[PBE] RuNiSnSi [Pmn21], (100) surface, 5.5 Å film: work function = 4.4 eV
[PBEsol] AuCu2Sn3 [C2/m, no. 12], (110) slab, t_film = 8.2 Å: surface energy = 0.9 J/m²
[RPBE] B2 CaCd [Pm-3m, no. 221], (110) slab, t_film = 16.0 Å (remark: doubtful: it includes the strain energy of another functional's geometry): surface energy = 0.7 J/m²
[PBE] LaCu2Ge2 [I4/mmm, no. 139], (100) slab, t_film = 8.5 Å: work function = 3.9 eV
[LDA] Sr2ZrTiO6 [I4/m, no. 87], (100) slab, t_film = 11.4 Å: electron affinity = 3.6 eV
[PBEsol] Ge2Si3C3Sn2 [P3m1, no. 156], Al_{Ge} (4-fold site), 16.7% Al substitution: density of states within about 0.4 eV of the Fermi level = 0.121 states/eV per atom
[PET-OMat-S (machine-learned potential)] B2NP [R3m, no. 160], Ge_{B} (next to 1 N), sublattice concentration 1/26: substitution energy = 4.8 eV
[HSE03] moly disulfide, Sb_{S} in a sheet, 7.14% Sb substitution (remark: doubtful): work function = 5.6 eV
[r2SCAN] CaPd2P2 [I4/mmm, no. 139], neutral Va_{Ca}, 25-atom supercell: mean outward shift of the defect site's first shell of neighbours = -0.002 Å, largest shift of a host atom = 0.017 Å
[PBEsol] LiAuCuIn [F-43m, no. 216], (110) slab, t_film = 4.4 Å: surface energy = 0.9 J/m²
[r2SCAN+D4] Cd2ZnSSe2 [Cm, no. 8], Cu_{Zn} (next to 1 S and 3 Se), 16.7% Cu substitution (remark: doubtful: the moment doesn't fit the electron count, so bands are partly filled on this k-mesh): net spin moment of the cell = 0.793 μB, largest spin moment on one atom = 0.293 μB
[MACE-MPA-0 (machine-learned potential)] double perovskite barium yttrium tantalate [Fm-3m, no. 225]: volume = 16 Å³ per atom